SevenNet-0 (machine-learned potential) predicts that Ni3Pd3FeMn (No. 12) has a GH of 49.33 GPa, a Hill Young's modulus EH of 130.4 GPa, a VRH Poisson's ratio of 0.322, a longitudinal wave velocity of the polycrystalline aggregate of 4.410 km/s, a polycrystalline transverse sound velocity of 2.259 km/s and a θD^el of 320.3 K. AM05 gives KH (Fm-3m) a GH of 10.23 GPa, a Hill Young's modulus EH of 24.39 GPa, a C11 of 27.00 GPa, a C12 of 6.26 GPa and a C44 of 10.14 GPa. PET-OMat-S (machine-learned potential) predicts that La8P3NS3 (R-3m) has a GH of 43.31 GPa, a Hill Young's modulus EH of 107.4 GPa, a C11 of 123.9 GPa, a C12 of 31.92 GPa, a C13 of 48.39 GPa and a C33 of 112.7 GPa. DFT-PBEsol predicts that Pd2Y2O5 (No. 84) (with the lattice vectors of Y2Co2O5) has a GH of 76.67 GPa, a Hill Young's modulus EH of 207.6 GPa, a C11 of 331.6 GPa, a C12 of 171.1 GPa and a C13 of 179.2 GPa. MACE-MPA-0 (machine-learned potential) predicts that CoBaC2O6 (No. 166) has a GH of 23.29 GPa, a Hill Young's modulus EH of 62.88 GPa, a C11 of 151.2 GPa, a C12 of 72.48 GPa, a C13 of 38.13 GPa and a C33 of 78.44 GPa. rigid-ion Morse (force field) predicts that rock-salt strontium monoxide (No. 225) has a GH of 41.56 GPa, a Hill Young's modulus EH of 105.5 GPa, a C11 of 171.5 GPa, a C12 of 28.42 GPa, a C44 of 28.41 GPa and a VRH Poisson's ratio of 0.269. In experiments on SrO (Fm-3m), the shear modulus is 58.7 GPa (300 K, Hill average of single-crystal elastic constants), the Young's modulus is 143 GPa (cubic, 293 K, polycrystal average from single-crystal data), the C11 is 170 GPa (298 K), the C12 is 43.5 GPa (cubic, single crystal, 300 K), the C44 is 59 GPa (cubic, single crystal, 300 K) and the Poisson's ratio is 0.21 (cubic, polycrystal, 293 K). MACE-MPA-0 (machine-learned potential) gives Zr4AsSe5 (C2/m) a GH of 35.66 GPa, a Hill Young's modulus EH of 86.76 GPa, a VRH Poisson's ratio of 0.216, a longitudinal wave velocity of the polycrystalline aggregate of 4.131 km/s, a polycrystalline transverse sound velocity of 2.485 km/s and a θD^el of 283.7 K. PET-MAD-S 1.6 (machine-learned potential) gives AlGa5N3P3 (No. 8) a GH of 70.62 GPa, a Hill Young's modulus EH of 177.1 GPa, a VRH Poisson's ratio of 0.254, a calculated Vickers hardness (empirical relation) of 10.66 GPa, a longitudinal wave velocity of the polycrystalline aggregate of 6.800 km/s and a polycrystalline transverse sound velocity of 3.904 km/s.